Simulation summary

| compound | symmetry | functional | remark | d ln μ/d ln V of the magnetic moment μ | B [GPa] |
|---|---|---|---|---|---|
| YCoZn2 | Cmcm | DFT (r2SCAN) | - | 1.98 | 75.8 |
| Cr2Zn9Ga3 | P-3m1 | DFT (r2SCAN) | - | 3.06 | 71.1 |
| Ni5GeS2 | No. 139 | r2SCAN+rVV10 | - | 1.80 | 58.7 |
| MnFe5Al4 | No. 25 | DFT (r2SCAN) | - | 0.88 | 129 |
| NiInCr4S8 | No. 216 | DFT (r2SCAN) | - | 0.56 | 87.9 |
| Tb2Co3Si5 | No. 72 | DFT (r2SCAN) | 4f moments left out | 3.48 | 148 |
| Ba4Sr2Pd | No. 12 | DFT (r2SCAN) | - | -0.10 | 10.6 |
| FeRh4Ir4 | I4/mmm | DFT (r2SCAN) | - | 1.15 | 302 |
| CoMnS3 | No. 2 | DFT (r2SCAN) | - | 0.30 | 46.8 |
| Ti2VTe6 | No. 12 | r2SCAN+rVV10 | - | 0.29 | 31.2 |
| Ti4C3Bi | No. 166 | DFT (r2SCAN) | - | 4.43 | 152 |
| Sc3Te4 | No. 12 | r2SCAN+rVV10 | - | 5.17 | 49.6 |
| NbFePd6 | No. 123 | DFT (r2SCAN) | - | 0.21 | 196 |
| TmFe2B2 | I4/mmm | DFT (r2SCAN) | 4f moments left out | 0.79 | 185 |
| Zr2V3Ge4 | No. 62 | DFT (r2SCAN) | - | 9.66 | 135 |
| PdIrO4 | No. 10 | DFT (r2SCAN) | - | 3.36 | 195 |